First-principles data

| formula | space group | method | computed band gap [eV] |
|---|---|---|---|
| K3Ag3Sb2 | R-3m | HSE | 1.74 |